Computed values

crystal; system; method; remark; ε(+1/0) − E_VBM, a-Si3N4 [eV]
N dangling bond (backed by two Si) near the interface of SiO2 on Si3N4 (model 2); 0.9 Å into the a-Si3N4 from interface 2; TASK; "one site in one model; one charge is only metastable; the defect moves or rebonds away from this site; the same calculation in HSE06 missed its lab check"; -1.32